Computed values

[r²SCAN on HSE06 geometries] zinc-blende GaAs (space group F-43m), Si on Ga's site next to a vacancy of Ga, charge 0, spin 1, about C1 symmetry, nucleus: As with 4 Ga at 2.45 to 2.48 Å, 4.02 Å from the atom with the most spin (remark: the ground state is unsure): arsenic-75 quadrupolar coupling constant CQ = 13.1 MHz, local spin population from Voronoi analysis = 0.046 electrons